{"compound": "tetragonal Ba₂H₄Rh", "space_group": "I4/mmm", "method": "r2SCAN+rVV10", "volume [Å³/atom]": 16.1}
{"compound": "monoclinic AlCu₂O₄Rh", "space_group": "C2/m", "method": "DFT-HSE06", "computed band gap [eV]": 2.54}